Computed values

AlGa4Pd (space group #140) by DFT-r2SCAN => bulk modulus B 94 GPa
TeSe (space group #139) by r2SCAN+rVV10 => bulk modulus B 63 GPa
PtHf2P (space group #11) by DFT-r2SCAN => bulk modulus B 180 GPa
Cu3Sr2 (space group #63) by DFT-r2SCAN => bulk modulus B 33 GPa
Cd3(BO3)2 (space group Pnnm) by DFT-r2SCAN => bulk modulus B 128 GPa
PtMg4Si2 (space group #166) by DFT-r2SCAN => bulk modulus B 68 GPa
V2Ag2O7 (space group #12) by DFT-r2SCAN => bulk modulus B 48 GPa
NaBa2ReO6 (space group Fm-3m) by DFT-r2SCAN => bulk modulus B 94 GPa